rev-vdW-DF2 run on β-H2NiO2, neutral Ni vacancy (V_Ni), 45-atom simulation cell, +0.75% equibiaxial strain parallel to (0001) finished: average outward displacement of the defect's nearest neighbors = 0.161 Å, maximum displacement of a host atom from its unrelaxed position = 1.512 Å
PBE+D3(BJ) run on CdI2-type PtSe2, neutral Se vacancy (V_Se), 27-atom supercell finished: average outward displacement of the defect's nearest neighbors = 0.017 Å, maximum displacement of a host atom from its unrelaxed position = 0.105 Å